Simulation summary

| compound | symmetry | case | functional | remark | result |
|---|---|---|---|---|---|
| VWN2 | Imm2 | (100) surface, 7.1 Å film | DFT-PBE | - | electronic density of states near the Fermi level (within about 0.2 eV) 0.549 states/eV per atom |
| H<sub>12</sub>CrN<sub>4</sub>Cl<sub>2</sub>I | C2/m | - | DFT-r2SCAN | - | maximum site-projected spin moment 2.931 μB |
| Si | - | thin film exposing the (001) face, thickness ≈ 10 Å, Ge substituted for the outermost Si | optB88-vdW | doubtful | electronic density of states near the Fermi level (within about 0.2 eV) 0.390 states/eV per atom |
| ordered WSe<sub>1.5</sub>Te<sub>0.5</sub> | P3m1 | chromium dopant on a tungsten site (next to 6 Se), substituted fraction x = 1/8 | rev-vdW-DF2 | doubtful | substitution energy 0.41 eV |